Calculated properties

Task: estimate the BEEF-vdW on rev-vdW-DF2 geometries result for an ordered monolayer of the carboxylic acid C9H18O2 (R-COOH → RCOO* + ½ H2, R = octyl) on bare Ag(111) substrate (remark: this kind of calculation missed its lab check).
Answer: molecular areal density of lowest energy per molecule (candidates 3.97, 4.63 and 5.56) 3.97 molecules/nm²

Task: estimate the optB88-vdW on rev-vdW-DF2 geometries result for an ordered monolayer of the carboxylic acid C19H38O2 (R-COOH → RCOO* + H*, R = octadecyl, H* on a surface anion) on pristine (0001) face of the α polymorph of Al₂O₃ (remark: this kind of calculation missed its lab check; at one density or more, a surface atom has sunk, which raises the work function, and another form may be as low).
Answer: molecular areal density of lowest energy per molecule (candidates 2.56, 3.41 and 5.11) 3.41 molecules/nm²

Q: What does BEEF-vdW on rev-vdW-DF2 geometries give for an ordered monolayer of the thiol C2H6S (R-SH → RS* + H*, R = ethyl, H* on a surface anion) on unmodified HfO₂(001) in the monoclinic phase (remark: this kind of calculation missed its lab check)?
A: The most favorable packing density by energy per molecule (2.53 or 3.79) is 2.53 molecules/nm².

Task: estimate the rev-vdW-DF2 result for an ordered monolayer of the thiol C2H6S (R-SH → RS* + ½ H2, R = ethyl) on bare W(110) substrate (remark: this kind of calculation missed its lab check).
Answer: molecular areal density of lowest energy per molecule (candidates 3.54, 4.04 and 4.72) 3.54 molecules/nm²

Task: estimate the BEEF-vdW on rev-vdW-DF2 geometries result for an ordered monolayer of the thiol C2H6S (R-SH → RS* + ½ H2, R = ethyl) on bare Cu(111) substrate (remark: this kind of calculation missed its lab check; without the metal adatoms that real thiolates bind).
Answer: molecular areal density of lowest energy per molecule (candidates 3.64, 4.55 and 5.21) 4.55 molecules/nm²

Task: estimate the optB88-vdW on rev-vdW-DF2 geometries result for an ordered monolayer of the phosphonic acid C11H25O4P (R-PO(OH)2 → RPO3H* + ½ H2, R = 11-hydroxyundecyl) on bare Mo(110) (remark: this kind of calculation missed its lab check).
Answer: molecular areal density of lowest energy per molecule (candidates 3.58, 4.09 and 4.77) 4.77 molecules/nm²

Task: estimate the r2SCAN+rVV10 on rev-vdW-DF2 geometries result for an ordered monolayer of the phosphonic acid C2H7O3P (R-PO(OH)2 → RPO3H* + H*, R = ethyl, H* on a surface anion) on unmodified ZrO₂(1̄11) in the monoclinic phase (remark: this kind of calculation missed its lab check; at one density or more, a proton has passed between the heads, so the equation gives their average form; at one density or more, protons moved, so the layer isn't quite the equation's product).
Answer: most favorable packing density by energy per molecule (2.25 or 4.51) 2.25 molecules/nm²

Task: estimate the optB88-vdW on rev-vdW-DF2 geometries result for an ordered monolayer of the thiol C6H6S (R-SH → RS* + ½ H2, R = phenyl) on bare Ru(0001) substrate (remark: this kind of calculation missed its lab check).
Answer: molecular areal density of lowest energy per molecule (candidates 3.17, 3.97 and 4.54) 3.17 molecules/nm²

Q: What does optB88-vdW on rev-vdW-DF2 geometries give for an ordered monolayer of the phosphonic acid C12H27O3P (R-PO(OH)2 → RPO3H* + ½ H2, R = dodecyl) on bare Co(0001) substrate (remark: this kind of calculation missed its lab check)?
A: The molecular areal density of lowest energy per molecule (candidates 3.17, 3.81 and 4.76) is 3.17 molecules/nm².

Q: What does r2SCAN+rVV10 on rev-vdW-DF2 geometries give for an ordered monolayer of the carboxylic acid C3H6O2 (R-COOH → RCOO* + H*, R = ethyl, H* on a surface anion) on clean (101) facet of anatase-phase TiO₂ (remark: this kind of calculation missed its lab check; at one density or more, protons moved, so the layer isn't quite the equation's product)?
A: The molecular areal density of lowest energy per molecule (candidates 2.58, 3.45 and 5.17) is 2.58 molecules/nm².

Task: estimate the BEEF-vdW on rev-vdW-DF2 geometries result for an ordered monolayer of the thiol C12H23F3S (R-SH → RS* + H*, R = 12,12,12-trifluorododecyl, H* on a surface anion) on unmodified WO₃(001) in the monoclinic phase (remark: this kind of calculation missed its lab check; at one density or more, protons moved, so the layer isn't quite the equation's product).
Answer: most favorable packing density by energy per molecule (1.84 or 3.69) 3.69 molecules/nm²

Task: estimate the r2SCAN+rVV10 on rev-vdW-DF2 geometries result for an ordered monolayer of the phosphonic acid C4H11O3P (R-PO(OH)2 → RPO3H* + H*, R = butyl, H* on a surface anion) on pristine (111) face of Cu₂O (remark: this kind of calculation missed its lab check; a non-stoichiometric surface may be more stable; at one density or more, not every molecule is bonded to the surface; at one density or more, protons moved, so the layer isn't quite the equation's product; at one density or more, includes a rearrangement of the surface).
Answer: most favorable packing density by energy per molecule (3.23 or 4.84) 3.23 molecules/nm²